Calculated properties

Formula  System  Functional  Remark  Result
OH-terminated α-cristobalite SiO2(101) with 4.9 single Si-OH groups per nm²  band of the Mo-O stretch of O bonded to Mo and Si (mixed with the Si-O stretch of O bonded to Mo and Si; one mode per cell) at the reacting site before the step O-MoCl4* + AlMe3 → O-MoMeCl3* + AlMe2Cl (earlier: MoCl5 binds at O-H and loses Cl as HCl), 1.6 nm² cell  rev-vdW-DF2  -  mean length of the stretching bonds 1.803 Å
bare (111)-oriented Al  band of the Si-Al stretch of Al bonded to two Al, C, N and Si (one mode per cell) at the reacting site after the step SiMe3* → SiMe2* + Me* (earlier: SiMe3(NMe2) dissociates at its bond to NMe2), 1.1 nm² cell  r2SCAN+rVV10  the product may have lower forms  mean length of the stretching bonds 2.502 Å; Cartesian force constant between the bond's two atoms (along the bond) 5.8 eV/Å²; share of the named motion in the band 45 %